{"compound": "ZnCd3Hg2O6", "space_group": "Cm", "method": "GGA-PBEsol", "remark": "doubtful: the cell and its end members may not have kept one structure", "mixing enthalpy with respect to R-3m Cd2HgO3 and R-3m Zn2HgO3 [meV/atom]": 18.14}
{"compound": "Zn3CdHg2O6", "space_group": "Cm", "method": "HSE", "mixing enthalpy with respect to R-3m Cd2HgO3 and R-3m Zn2HgO3 [meV/atom]": 20.20}